Simulation summary

## rock-salt GeS (space group Fm-3m)
r²SCAN+rVV10 results
ΔE_f: -0.23 eV atom⁻¹
experiment: GeS (orthorhombic, Pnma): formation enthalpy -69 kJ/mol, or -0.358 eV/atom

## Ca₂MnVO₆ (space group P4/mmm)
DFT-PBEsol results
ΔE_f: -2.60 eV atom⁻¹